First-principles data

crystal & space group & method & remark & result \\
\hline
Fe16Ti7O32 & P-4 & r²SCAN+U & - & net spin moment 0.0 μ_B/atom \\
W5AuBi & P4mm & r2SCAN & - & formation enthalpy 0.0 eV per atom \\
Bi2Au3CsFr2(0001) surface & R-3m & r2SCAN & - & E_vac − E_VBM 2.4 eV \\
CaSnC2O6 & P21 & r²SCAN+rVV10 & - & formation enthalpy -1.9 eV per atom \\
Cr2SiOSe4 & C2/m & r²SCAN+rVV10 & the magnetic order is undecided & largest local moment 3.32 Bohr magnetons; magnetization 0.42 T; Fermi-level spin polarization magnitude 98 %; energy gain of the FM state over the most stable alternative spin configuration 0.0 meV per magnetic atom \\
PtIrMn2(111) surface & P4/mmm & r2SCAN & - & WF 4.9 eV \\
Ni4Pb4O13 & F-43m & r2SCAN & - & average volume per atom 11 Å³/atom \\
BeCu3O4 & P42/mmc & HSE06 & - & computed smallest valence-to-conduction band separation at the same k-point 2.62 eV; calculated density 5.61 g/cm^3; energy relative to competing phases 21 meV atom⁻¹ \\